We ran r²SCAN on the cubic Au₁₂Ti (310) surface (Im3̄, cubic) and found that its surface energy γ is 0.99 J m⁻².

When the (10-11) surface of LuScSb2 (P-3m1) is calculated with r²SCAN+rVV10, the surface energy γ is 1.20 J m⁻².

When the monoclinic Cd₄Rb₃CsCl₁₂ (111) surface (Pm, monoclinic) is calculated with r²SCAN+rVV10, the surface energy γ is 0.36 J m⁻².

We ran r²SCAN on the orthorhombic Ga₂Ge₂S₅ (101) surface (Pna2₁, orthorhombic) (remark: may be polar) and found that its surface energy γ is 0.48 J m⁻².

We ran r²SCAN+rVV10 on the (10-11) surface of CsRbPt (P63/mmc) (remark: perhaps lowered by a distortion) and found that its surface energy γ is 0.35 J m⁻².

When the monoclinic CuP₂O₆ (110) surface (C2/c, monoclinic) is calculated with r²SCAN+U+rVV10, the surface energy γ is 0.63 J m⁻².

We ran r²SCAN on the tetragonal Zn₃Ni₄Te (001) surface (P4/nmm, tetragonal) and found that its surface energy γ is 0.09 J m⁻².

We ran r²SCAN on the (0001) surface of Mg6Cd2Ti4O7 (P-3m1) and found that its surface energy γ is 0.92 J m⁻².

When the cubic W₃Sn₂K₂O₁₂ (110) surface (I2₁3, cubic) is calculated with r²SCAN, the surface energy γ is 0.30 J m⁻².

We ran r²SCAN+U+rVV10 on the orthorhombic VO₄BFH (010) surface (P2₁2₁2₁, orthorhombic) and found that its surface energy γ is 0.49 J m⁻².

When the tetragonal HgAuPd₂ (100) surface (P4/mmm, tetragonal) is calculated with r²SCAN, the surface energy γ is 1.15 J m⁻².

When the monoclinic AlZn₄Cd₁₁PTe₁₅ (110) surface (Cm, monoclinic) is calculated with r²SCAN, the surface energy γ is 0.31 J m⁻².